{"compound": "AgCu2F8", "space_group": "P21/c", "method": "r2SCAN shifted to the HSE06 gap", "refractive index in the long-wavelength limit": 1.98, "high-frequency dielectric constant": 3.91, "refractive index at a wavelength of 589 nm": 2.18, "birefringence in the long-wavelength limit": 0.534, "birefringence at a wavelength of 589 nm": 0.702, "absorption threshold for vertical transitions at α = 1 μm⁻¹ [eV]": 2.60}
{"compound": "Li2BaPu2O7", "space_group": "I4/mmm", "method": "r2SCAN shifted to the HSE06 gap", "refractive index in the long-wavelength limit": 2.14, "high-frequency dielectric constant": 4.59, "refractive index at a wavelength of 589 nm": 2.24, "birefringence in the long-wavelength limit": 0.028, "birefringence at a wavelength of 589 nm": 0.009, "absorption threshold for vertical transitions at α = 1 μm⁻¹ [eV]": 2.77}
{"compound": "orthorhombic RbCu2I3", "space_group": "Cmcm, No. 63", "method": "r2SCAN+rVV10 shifted to the HSE06 gap", "refractive index in the long-wavelength limit": 2.05, "high-frequency dielectric constant": 4.20, "refractive index at a wavelength of 589 nm": 2.12, "birefringence in the long-wavelength limit": 0.049, "birefringence at a wavelength of 589 nm": 0.063, "Abbe's number": 19}
{"compound": "Nd2NF3", "space_group": "C2/m", "method": "r2SCAN shifted to the HSE06 gap", "refractive index in the long-wavelength limit": 1.94, "high-frequency dielectric constant": 3.75, "refractive index at a wavelength of 589 nm": 1.99, "birefringence in the long-wavelength limit": 0.080, "birefringence at a wavelength of 589 nm": 0.093, "Abbe's number": 27}
{"compound": "Li2CdGeF8", "space_group": "Cmmm", "method": "r2SCAN shifted to the HSE06 gap", "refractive index in the long-wavelength limit": 1.45, "high-frequency dielectric constant": 2.11, "refractive index at a wavelength of 589 nm": 1.46, "birefringence in the long-wavelength limit": 0.027, "birefringence at a wavelength of 589 nm": 0.029, "Abbe's number": 88}
{"compound": "orthorhombic C9H5NO3", "space_group": "Pbcn, No. 60", "method": "r2SCAN+rVV10 shifted to the HSE06 gap", "refractive index in the long-wavelength limit": 1.86, "high-frequency dielectric constant": 3.46, "refractive index at a wavelength of 589 nm": 1.96, "birefringence in the long-wavelength limit": 0.450, "birefringence at a wavelength of 589 nm": 0.577, "absorption threshold for vertical transitions at α = 1 μm⁻¹ [eV]": 2.70}
{"compound": "monoclinic Hf3O3N2", "space_group": "Cm, No. 8", "method": "r2SCAN shifted to the HSE06 gap", "refractive index in the long-wavelength limit": 2.19, "high-frequency dielectric constant": 4.80, "refractive index at a wavelength of 589 nm": 2.25, "birefringence in the long-wavelength limit": 0.039, "birefringence at a wavelength of 589 nm": 0.045, "Abbe's number": 28}
{"compound": "tetragonal ZnFeGeO4", "space_group": "P4_122, No. 91", "method": "r2SCAN+U shifted to the HSE06 gap", "refractive index in the long-wavelength limit": 2.00, "high-frequency dielectric constant": 4.01, "refractive index at a wavelength of 589 nm": 2.06, "birefringence in the long-wavelength limit": 0.000, "birefringence at a wavelength of 589 nm": 0.001, "absorption threshold for vertical transitions at α = 1 μm⁻¹ [eV]": 3.20}
{"compound": "monoclinic RbAg3Se2", "space_group": "C2/m, No. 12", "method": "r2SCAN shifted to the HSE06 gap", "refractive index in the long-wavelength limit": 2.73, "high-frequency dielectric constant": 7.45, "refractive index at a wavelength of 589 nm": 2.85, "birefringence in the long-wavelength limit": 0.081, "birefringence at a wavelength of 589 nm": 0.272, "absorption threshold for vertical transitions at α = 1 μm⁻¹ [eV]": 0.92}
{"compound": "monoclinic Rb2CaUS4", "space_group": "P2/m, No. 10", "method": "r2SCAN+rVV10 shifted to the HSE06 gap", "refractive index in the long-wavelength limit": 2.05, "high-frequency dielectric constant": 4.20, "refractive index at a wavelength of 589 nm": 2.13, "birefringence in the long-wavelength limit": 0.142, "birefringence at a wavelength of 589 nm": 0.207, "absorption threshold for vertical transitions at α = 1 μm⁻¹ [eV]": 2.88}
{"compound": "triclinic Ba4TiN4", "space_group": "P-1, No. 2", "method": "r2SCAN shifted to the HSE06 gap", "refractive index in the long-wavelength limit": 2.60, "high-frequency dielectric constant": 6.74, "refractive index at a wavelength of 589 nm": 3.02, "birefringence in the long-wavelength limit": 0.146, "birefringence at a wavelength of 589 nm": 0.453, "absorption threshold for vertical transitions at α = 1 μm⁻¹ [eV]": 1.86}
{"compound": "Mn3VBr8", "space_group": "R-3m", "method": "r2SCAN+U+rVV10 shifted to the HSE06 gap", "refractive index in the long-wavelength limit": 1.95, "high-frequency dielectric constant": 3.81, "refractive index at a wavelength of 589 nm": 2.00, "birefringence in the long-wavelength limit": 0.052, "birefringence at a wavelength of 589 nm": 0.060, "Abbe's number": 29}
{"compound": "double perovskite Sr2CrSbO6", "space_group": "I4/m, No. 87", "method": "r2SCAN+U shifted to the HSE06 gap", "refractive index in the long-wavelength limit": 1.97, "high-frequency dielectric constant": 3.87, "refractive index at a wavelength of 589 nm": 2.01, "birefringence in the long-wavelength limit": 0.001, "birefringence at a wavelength of 589 nm": 0.001, "Abbe's number": 35}
{"compound": "monoclinic Ac2HgOsO8", "space_group": "C2/m, No. 12", "method": "r2SCAN shifted to the HSE06 gap", "refractive index in the long-wavelength limit": 2.51, "high-frequency dielectric constant": 6.28, "refractive index at a wavelength of 589 nm": 3.01, "birefringence in the long-wavelength limit": 0.251, "birefringence at a wavelength of 589 nm": 0.433, "absorption threshold for vertical transitions at α = 1 μm⁻¹ [eV]": 2.23}
{"compound": "cubic MgPo (magnesium polonide)", "space_group": "F-43m, No. 216", "method": "r2SCAN+rVV10 shifted to the HSE06 gap", "refractive index in the long-wavelength limit": 2.50, "high-frequency dielectric constant": 6.26, "refractive index at a wavelength of 589 nm": 2.82, "absorption threshold for vertical transitions at α = 1 μm⁻¹ [eV]": 1.91, "calculated absorption onset energy minus bandgap [eV]": 0.03, "absorption threshold for vertical transitions at α = 10 μm⁻¹ [eV]": 3.20}
{"compound": "monoclinic Tl2MoCl2F4", "space_group": "C2/m, No. 12", "method": "r2SCAN+U shifted to the HSE06 gap", "refractive index in the long-wavelength limit": 1.91, "high-frequency dielectric constant": 3.64, "refractive index at a wavelength of 589 nm": 1.96, "birefringence in the long-wavelength limit": 0.079, "birefringence at a wavelength of 589 nm": 0.089, "absorption threshold for vertical transitions at α = 1 μm⁻¹ [eV]": 4.11}
{"compound": "monoclinic Y5CuW8O32", "space_group": "C2, No. 5", "method": "r2SCAN shifted to the HSE06 gap", "refractive index in the long-wavelength limit": 2.20, "high-frequency dielectric constant": 4.82, "refractive index at a wavelength of 589 nm": 2.32, "birefringence in the long-wavelength limit": 0.097, "birefringence at a wavelength of 589 nm": 0.136, "absorption threshold for vertical transitions at α = 1 μm⁻¹ [eV]": 2.31}
{"compound": "rhombohedral Sr3FeRhO6", "space_group": "R-3c, No. 167", "method": "r2SCAN+U shifted to the HSE06 gap", "refractive index in the long-wavelength limit": 2.14, "high-frequency dielectric constant": 4.58, "refractive index at a wavelength of 589 nm": 2.24, "birefringence in the long-wavelength limit": 0.249, "birefringence at a wavelength of 589 nm": 0.361, "absorption threshold for vertical transitions at α = 1 μm⁻¹ [eV]": 2.81}
{"compound": "orthorhombic IrPSe", "space_group": "Pbca, No. 61", "method": "r2SCAN shifted to the HSE06 gap", "refractive index in the long-wavelength limit": 3.57, "high-frequency dielectric constant": 12.8, "refractive index at a wavelength of 589 nm": 4.01, "birefringence in the long-wavelength limit": 0.038, "birefringence at a wavelength of 589 nm": 0.037, "absorption threshold for vertical transitions at α = 1 μm⁻¹ [eV]": 2.58}
{"compound": "LiAg3Br4", "space_group": "I-42m", "method": "r2SCAN+rVV10 shifted to the HSE06 gap", "refractive index in the long-wavelength limit": 1.89, "high-frequency dielectric constant": 3.58, "refractive index at a wavelength of 589 nm": 1.95, "birefringence in the long-wavelength limit": 0.005, "birefringence at a wavelength of 589 nm": 0.005, "Abbe's number": 19}
{"compound": "triclinic C10H15AuClOP", "space_group": "P-1, No. 2", "method": "r2SCAN+rVV10 shifted to the HSE06 gap", "refractive index in the long-wavelength limit": 1.81, "high-frequency dielectric constant": 3.29, "refractive index at a wavelength of 589 nm": 1.86, "birefringence in the long-wavelength limit": 0.192, "birefringence at a wavelength of 589 nm": 0.217, "Abbe's number": 26}
{"compound": "tetragonal RaBe2As2", "space_group": "I4/mmm, No. 139", "method": "r2SCAN shifted to the HSE06 gap", "refractive index in the long-wavelength limit": 3.11, "high-frequency dielectric constant": 9.66, "refractive index at a wavelength of 589 nm": 3.32, "birefringence in the long-wavelength limit": 0.133, "birefringence at a wavelength of 589 nm": 0.228, "absorption threshold for vertical transitions at α = 1 μm⁻¹ [eV]": 1.04}
{"compound": "Rh2O3(II)-type indium oxide", "measured": "In2O3 (Ia-3): refractive index = 2.1, electronic permittivity = 4.5", "method": "r2SCAN shifted to the HSE06 gap", "refractive index in the long-wavelength limit": 2.06, "high-frequency dielectric constant": 4.24, "refractive index at a wavelength of 589 nm": 2.14, "birefringence in the long-wavelength limit": 0.015, "birefringence at a wavelength of 589 nm": 0.014, "absorption threshold for vertical transitions at α = 1 μm⁻¹ [eV]": 2.97}
{"compound": "Pr4O3I4", "space_group": "Pmm2", "method": "r2SCAN+rVV10 shifted to the HSE06 gap", "refractive index in the long-wavelength limit": 2.43, "high-frequency dielectric constant": 5.91, "refractive index at a wavelength of 589 nm": 2.23, "birefringence in the long-wavelength limit": 0.187, "birefringence at a wavelength of 589 nm": 0.731, "absorption threshold for vertical transitions at α = 1 μm⁻¹ [eV]": 1.68}